LAK on r²SCAN geometries run on amorphous InGaZnO₄ with a low mass density of 4.75 g cm⁻³, O atom (bonded to 2 Ga and 1 Zn; 3.48 Å from the defect) at interstitial H (charge +1; as a hydroxyl; nearest metals Ga at 2.4 Å, Zn at 2.5 Å, Zn at 2.7 Å, Zn at 2.7 Å and Zn at 3.2 Å) (remark: such values missed their lab check; a learned potential made the glass) finished: ¹⁷O quadrupolar coupling constant C_Q = 4.46 MHz